First-principles data

Formula & Theory & Remark & Formation energy (against CH4(g) and H2(g)) [eV] \\
\hline
CH3CH2CH2 adsorbed on Ni(111) & r²SCAN+rVV10//rev-vdW-DF2 & the same calculation in rev-vdW-DF2 missed its lab check & 1.67 \\